Simulation summary

According to DFT-PBEsol, a neutral Ca-on-Ir antisite in Ca2TiIr3 [P63/mmc] (36-atom cell) has an electronic density of states near the Fermi level (within about 0.4 eV) of 0.644 states/eV per atom.
According to DFT-HSE06, substitutional Ti on the Rh site (12-fold site) in Rh2Al5 intermetallic [#194] (1 out of 8) has an electronic density of states near the Fermi level (within about 0.4 eV) of 0.253 states/eV per atom.
According to DFT-r2SCAN, a neutral Pt vacancy (site 1 of 2) in TiPt4Se10 [P-3m1] (45-atom cell) has an electronic density of states near the Fermi level (within about 0.4 eV) of 0.339 states/eV per atom.
At the SCAN level, Bi3Sb3Te8 [#12] shows an electronic density of states near the Fermi level (within about 0.4 eV) of 0.366 states/eV per atom.
At the DFT-PBEsol level, Ru2IrNiAl4 intermetallic [#166] shows an electronic density of states near the Fermi level (within about 0.4 eV) of 0.205 states/eV per atom.
According to v2-sregTM, the titanium arsenide Ti5As3 [#193] has an electronic density of states near the Fermi level (within about 0.4 eV) of 0.888 states/eV per atom.
At the r2SCAN+rVV10 level, Pt3HfSe6Te2 [#156] shows an electronic density of states near the Fermi level (within about 0.4 eV) of 0.251 states/eV per atom.
According to DFT-r2SCAN, a neutral V-on-Zn antisite (next to 2 Cu, 2 V and 8 Zn) in VCuZn6 [P4/mmm] (32-atom cell) has an electronic density of states near the Fermi level (within about 0.4 eV) of 0.417 states/eV per atom.
According to DFT-PBEsol, Fe substituting for Pt in B20 PtAl [P213] (1 in 16) has an electronic density of states near the Fermi level (within about 0.4 eV) of 0.317 states/eV per atom, a spin polarization P close to the Fermi level of -26.64 %, a total magnetization of the cell of 2.05 μ_B and a max. atomic spin moment ms of 1.763 μ_B.
At the DFT-PBEsol level, Ti2Nb4Mo8AlAg [C2/m] (remark: doubtful: the average over energy may be far from the value at the Fermi level itself, and can even change the other way) shows an electronic density of states near the Fermi level (within about 0.4 eV) of 0.973 states/eV per atom.
According to DFT-PBEsol, a neutral vacant Pd site in SrPd2Zn intermetallic [#12] (supercell of 36 atoms) has an electronic density of states near the Fermi level (within about 0.4 eV) of 0.352 states/eV per atom.
At the DFT-r2SCAN level, Hf5ZrO2 [C2] shows an electronic density of states near the Fermi level (within about 0.4 eV) of 0.522 states/eV per atom and a mixing energy relative to Zr3O and Hf3O in the P6322 structure of 0.853 meV/atom.